Formula  Space group  System  Theory  Remark  Result  expt.
Ag10PtAu  Fmmm, #69  -  MACE-MPA-0 (machine-learned potential)  without LO-TO splitting  highest-frequency Γ mode without LO–TO splitting 151 cm^-1  -
In2Se  R-3m, #166  -  HSE  -  computed band gap 0.0 eV  -
GaBAs2  R3m, #160  biaxial ε∥ = +0.5%, (10-10) plane  GGA-PBEsol  -  volume 18 Å³ per atom  -
Ta3W2Ti  P3m1, #156  -  HSE  -  computed band gap 0.0 eV  -
Al4As3Sb  R3m, #160  -  LDA  -  softest optical mode frequency at q = 0 (negative if unstable) 49.21 cm^-1  -
GaBNP  P3m1, #156  under 4 GPa pressure  r²SCAN  -  a 3.164 angstrom; c lattice constant 5.324 angstrom; mass per unit volume 4.514 g/cc; average distance from each atom to its closest neighbor 1.769 angstrom; min. N–1NN distance 1.577 angstrom; longest N bond length in the first coordination shell 1.577 angstrom  -
Mg2HfZr7Zn2  I4mm, #107  +3% [001] uniaxial strain  MS1  -  N(E) within ~0.4 eV of EF 0.871 states/eV per atom; ΔE vs. the undeformed cell 1.873 meV/atom; applied uniaxial stress (σ > 0 for tension) 1.148 GPa  -
C54-TiSi2  -  biaxial ε∥ = -1%, (010) plane  GGA-PBEsol  -  ρ(300 K) 10 μΩ cm  TiSi2 (Fddd): resistivity 18 μΩ cm (bulk material, depends strongly on preparation)